formula	space group	case	method	computed minimum vertical band gap [eV]
rhombohedral Ga₂CS	#160	+2% uniaxial strain along [0001]	GW (G0W0 from PBE)	1.904